At the r²SCAN + spin-orbit coupling level, SrCuInP2 [C2/m] shows a valence-band spin splitting of 0.00 meV, a linear spin-splitting coefficient for holes of 0.00 eV Å, a spin-orbit-induced spin splitting in the conduction band of 0.00 meV and a spin-splitting coefficient αCB of 0.00 eV Å.
According to r²SCAN + spin-orbit coupling, La3CBr5 [C2/c] has a valence-band spin splitting of 0.00 meV, a linear spin-splitting coefficient for holes of 0.00 eV Å, a spin-orbit-induced spin splitting in the conduction band of 0.00 meV and a spin-splitting coefficient αCB of 0.00 eV Å.
According to r²SCAN + spin-orbit coupling, Ta2Co2AlSb [I-42d] has a valence-band spin splitting of 8 meV, a linear spin-splitting coefficient for holes of 0.18 eV Å, a spin-orbit-induced spin splitting in the conduction band of 0.00 meV and a spin-splitting coefficient αCB of 0.06 eV Å.
According to r²SCAN + spin-orbit coupling, C24H26N4 [P-1] has a valence-band spin splitting of 0.00 meV, a linear spin-splitting coefficient for holes of 0.00 eV Å, a spin-orbit-induced spin splitting in the conduction band of 0.00 meV and a spin-splitting coefficient αCB of 0.00 eV Å.